According to r2SCAN, Na<sub>2</sub>CuAgCo<sub>4</sub>O<sub>8</sub> [No. 2] has an E<sub>mix</sub> (ref. NaAgCo<sub>2</sub>O<sub>4</sub> and NaCuCo<sub>2</sub>O<sub>4</sub>, both C2/m) of 11.28 meV/atom.